First-principles data

| Compound | Case | Method | Remark | Result |
|---|---|---|---|---|
| bare Cu(100) | tetrakis(dimethylamido)hafnium adsorbed on a full inhibitor layer of aniline (bound by aniline → C6H6N* + ½ H2; 3.9 per nm²), 1.01 nm² cell, gas at 10 Pa | transition-state theory on optB88-vdW//r2SCAN+rVV10 | not checked against measurements; with estimated vibrations | log10 of the equilibrium fractional coverage by the intact molecule, ignoring reactions (250 °C) -6.1 |
| clean (100) surface of TiN | reaction Co(CO)3(NO) → Co(CO)2(NO)* + CO*, in-plane cell area 1.16 nm² | rev-vdW-DF2//r2SCAN+rVV10 | not checked against measurements; a structure isn't fully relaxed | reaction energy (from the separated reactants to the adsorbed products, with the surface annealed) -1.87 eV |
| bare W(110) | reaction C5H7N2* + H2 → IMe + H* at a full inhibitor layer of 1,3-dimethylimidazol-2-ylidene (bound by IMe → C5H7N2* + ½ H2; 3.4 per nm²), 1.48 nm² cell | r2SCAN+rVV10 | this method missed its lab check on layers' densities and losses; the saddle may be that of another motion | activation barrier (from the adsorbed state) 0.36 eV; transition-state energy (relative to the separated reactants) 0.31 eV; largest barrier from a minimum on the path itself 1.23 eV |
| amorphous SiO2 with 4.1 OH per nm² | reaction O-H* + Co(iPr-amd)2 → O-Co(iPr-amd)* + HiPr-amd (Co(iPr-amd)2 = bis(N,N'-diisopropylacetamidinato)cobalt) at a full inhibitor layer of (dimethylamino)trimethylsilane (bound by SiMe3(NMe2) + H* → SiC3H9* + C2H7N; 2.8 per nm²), less one molecule per cell,, 1.45 nm² cell, gas at 10 Pa | transition-state theory on ωB97M-V//r2SCAN+rVV10 | not checked against measurements; one patch of a glass that a learned potential made; the slab has a lower form; with estimated vibrations | log10 of the net rate per site in s⁻¹, ignoring competing reactions (150 °C) 1.6; log10 of the net rate per site in s⁻¹, ignoring competing reactions (250 °C) 0.5; log10 of the net rate per site in s⁻¹, ignoring competing reactions (350 °C) -0.4 |
| amorphous Si3N4 film surface with NH2 and NH site densities of 4.3 and 4.3 nm⁻², respectively | tricarbonyl(trimethylenemethane)ruthenium adsorbed on a full inhibitor layer of phenol (bound by phenol → C6H5O* + H*; 1.7 per nm²), at a gas pressure of 10 Pa, in a 1.16 nm² simulation cell | transition-state theory on rev-vdW-DF2//r2SCAN+rVV10 | not checked against measurements; one patch of a glass that a learned potential made; the slab has a lower form; with estimated vibrations | log10 of the equilibrium fractional coverage by the intact molecule, ignoring reactions (250 °C) -8.3 |
| amorphous HfO2 with 6.7 OH per nm² | reaction [C2H5O]* + Hf(MeCp)2Me(OMe) → Me* + [C2H5O]Hf(MeCp)2(OMe) (Hf(MeCp)2Me(OMe) = methoxo(methyl)bis(methylcyclopentadienyl)hafnium) at a full inhibitor layer of ethanol (bound by EtOH + OH* → C2H5O* + H2O; 5.9 per nm²), 1.19 nm² cell, gas at 10 Pa | transition-state theory on rev-vdW-DF2//r2SCAN+rVV10 | not checked against measurements; a higher saddle may lie on the way; one patch of a glass that a learned potential made; with estimated vibrations | log10 of the rate constant of the reaction from the adsorbed state in s⁻¹ (250 °C) -23.5 |
| H–Si(110) (every top-layer Si singly H-terminated) | reaction Si3H8 → SiH(SiH3)2* + H* (opening one of the surface's Si-Si bonds), in-plane cell area 1.25 nm² | optB88-vdW//r2SCAN+rVV10 | not checked against measurements | reaction energy (from the separated reactants to the adsorbed products) 0.59 eV |
| clean Ru(0001) surface | tetraisopropoxohafnium adsorbed on a full inhibitor layer of (dimethylamino)trimethylsilane (bound by SiMe3(NMe2) → SiC5H14N* + ½ H2; 1.9 per nm²), in-plane cell area 1.57 nm² | transition-state theory on optB88-vdW//r2SCAN+rVV10 | not checked against measurements; with estimated vibrations | Arrhenius activation energy of molecular desorption (250 °C) 0.99 eV; log10 of the rate constant of molecular desorption in s⁻¹ (150 °C) 8.0; log10 of the rate constant of molecular desorption in s⁻¹ (250 °C) 10.3; log10 of the rate constant of molecular desorption in s⁻¹ (350 °C) 11.8 |
| wz-CoO(0001) with 5.7 bridging OH nm⁻², as a model of the native oxide on cobalt | reaction O-H* + SiMe2(NMe2)2 → O-SiMe2(NMe2)* + HNMe2 (SiMe2(NMe2)2 = bis(dimethylamino)dimethylsilane), at a gas pressure of 10 Pa, in a 1.40 nm² simulation cell | transition-state theory on rev-vdW-DF2//r2SCAN+rVV10 | this method missed its lab check on sticking probabilities; a lower path may exist; includes a rearrangement of the surface; this method nearly closes the oxide's gap; with estimated vibrations | log10 of the net rate per site in s⁻¹, ignoring competing reactions (150 °C) -4.9; log10 of the net rate per site in s⁻¹, ignoring competing reactions (250 °C) -4.6; log10 of the net rate per site in s⁻¹, ignoring competing reactions (350 °C) -4.3; log10 of the net rate per site in s⁻¹, ignoring competing reactions (450 °C) -4.1 |
| amorphous Al2O3 with 7.2 OH per nm² | reaction O-H* + WOCl4 → O-WOCl3* + HCl at a full inhibitor layer of (dimethylamino)trimethylsilane (bound by SiMe3(NMe2) + H* → SiC3H9* + C2H7N; 2.7 per nm²), less one molecule per cell,, 1.11 nm² cell | r2SCAN+rVV10 | one patch of a glass that a learned potential made; the slab has a lower form | Bader charge of the reacting O atom at the transition state -1.24 e; Bader charge of the reacting H atom at the transition state 0.50 e; Bader charge of the reacting W atom at the transition state 2.74 e; Bader charge of the reacting Cl atom at the transition state -0.54 e |
| hydroxylated monoclinic ZrO2(-111), with 4.5 bridging OH per nm², carrying the product of Ru(C6H6)(chd) → Ru(C6H6)* + chd | reaction Ru(C6H6)* + H2 → RuH(C6H6·H)*, at a gas pressure of 10 Pa, in a 1.33 nm² simulation cell | transition-state theory on HSE06-D3(BJ)//r2SCAN+rVV10 | not checked against measurements; a lower path may exist; the path runs on past a lower product; with estimated vibrations | log10 of the reverse rate constant in s⁻¹ (250 °C) 8.3 |
| disordered RuO2 layer on Ru(0001), with 3.8 OH per nm² (a model of ruthenium's native oxide) | reaction [C5H7O2]* + Ru(tmm)(CO)3 → [C5H7O2]Ru(tmm)(CO)2* + CO (Ru(tmm)(CO)3 = tricarbonyl(trimethylenemethane)ruthenium) at a full inhibitor layer of acetylacetone (enol) (bound by Hacac + OH* → C5H7O2* + H2O; 2.5 per nm²), at a gas pressure of 10 Pa, in a 1.57 nm² simulation cell | transition-state theory on optB88-vdW//r2SCAN+rVV10 | not checked against measurements; its electronic state is in doubt; one patch of a glass that a learned potential made; with estimated vibrations | log10 of the rate constant of the reaction from the adsorbed state in s⁻¹ (250 °C) -1.7 |